DFT results

Calculations on the monoclinic LaCoAl (010) surface (space group C2/m, no. 12) (d_slab = 8.9 Å) with r2SCAN yield an average DOS within approximately ±0.2 eV of the Fermi level of 0.787 states/eV per atom. With PBEsol, we obtain for the monoclinic ordered KTe0.5Se1.5 (001) surface (space group P21/c, no. 14) (d_slab = 6.3 Å) an ionization potential (IP) of 5.18 eV. With PBEsol, we obtain for a neutral Hf monovacancy (V_Hf) (site 1 of 3) in orthorhombic Hf5ZrRu6 (space group Cmmm, no. 65) (36-atom host supercell) an average DOS within approximately ±0.4 eV of the Fermi level of 0.308 states/eV per atom. With HISS, we obtain for the orthorhombic Sr2Cu3O5 (100) surface (space group Cmmm, no. 65) (d_slab = 7.8 Å) an average DOS within approximately ±0.2 eV of the Fermi level of 0.332 states/eV per atom. With r2SCAN, we obtain for a Sn-on-Ga substitution (Sn_Ga) (site 2 of 6) in trigonal Ga3P2As (space group P3m1, no. 156) (substituted fraction x = 1/24) (remark: doubtful: the moment doesn't fit the electron count, so bands are partly filled on this k-mesh) a total spin magnetic moment of the cell of 0.555 Bohr magnetons and a largest local magnetic moment (spin contribution) of 0.050 Bohr magnetons. Calculations on the tetragonal ordered Cs0.5Rb0.5BrF (110) surface (space group I4mm, no. 107) (d_slab = 11.8 Å) with HSE06 yield a theoretical smallest valence-to-conduction band gap at the same k-point of 3.990 eV. Calculations on a (0001) film of V3Ru2Fe2 (about 12 Å thick (on the ordered crystal's own axes), with Cu for the outermost Fe) with GAM (remark: doubtful) yield an average DOS within approximately ±0.2 eV of the Fermi level of 0.963 states/eV per atom, a spin polarization near EF of -23.79 % and a largest local magnetic moment (spin contribution) of 2.420 Bohr magnetons. Calculations on the (110) surface of Pd4Ni5 (space group I4/mmm) (11.0 Å film) with SOGGA yield a net magnetic moment μ of 0.57 μ_B/atom. Calculations on Bi substituting for Sn (next to 3 S and 3 Se) in ZrSn2S2Se4 (space group P3m1) (1 in 8) with SCAN0 yield a theoretical HOMO-LUMO energy gap ΔEHL of 0.000 eV. Calculations on tetragonal ordered Cd0.2Hg0.8Te (space group I-4, no. 82) with PBEsol+D3 yield an incompressibility of 51 GPa. With HSE06, we obtain for a S-on-As substitution (S_As) (site 4 of 4) in monoclinic In2GaPAs2 (space group Pm, no. 6) (substituted fraction x = 1/8) a theoretical width of the largest electronic gap close to EF of 0.553 eV and a theoretical HOMO-LUMO energy gap ΔEHL of 0.000 eV. With HSE06, we obtain for a neutral Ir-on-Cu antisite defect (Ir_Cu) in cubic IrCuAl2 (space group Fm-3m, no. 225) (32-atom host supercell, chemical potentials taken from the elemental phases) (remark: doubtful: it includes the strain energy of another functional's geometry) an E_form of -2.10 eV. Calculations on a sheet of NbMoS3Se (space group Cm) (1 layer) with LDA yield a largest local magnetic moment (spin contribution) of 0.001 Bohr magnetons. With r2SCAN, we obtain for a neutral Zn-on-Au antisite defect (Zn_Au) (site 5 of 5) in tetragonal Au12AgZn3 (space group P4/mmm, no. 123) (32-atom host supercell) an average DOS within approximately ±0.4 eV of the Fermi level of 0.279 states/eV per atom. With SOGGA11-X, we obtain for a neutral Cs-on-Rb antisite defect (Cs_Rb) in tetragonal ordered Cs0.5Rb0.5CaBi (space group P4mm, no. 99) (24-atom host supercell) a theoretical width of the largest electronic gap close to EF of 2.879 eV and a theoretical HOMO-LUMO energy gap ΔEHL of 2.879 eV. With optB88-vdW, we obtain for triclinic AuInTe4 (space group P-1, no. 2) an average DOS within approximately ±0.4 eV of the Fermi level of 0.402 states/eV per atom.